Simulation summary

crystal	case	functional	shortest Nb–O bond distance to the ligand's carboxyl O [Å]	longest bond distance between Nb and a carboxyl O of the ligand [Å]	Nb–O_oxo distance [Å]	Nb–OOH distance [Å]	Nb–OH2 bond length [Å]
[NbO(C3H2O4)(OH)2(H2O)]- in aqueous media	distorted octahedral, singlet, ligand bound by 2 carboxyl O; ligand, in any protonation state: malonate	B3LYP-D4/C-PCM with no outer waters	2.106	2.112	1.733	1.956	2.457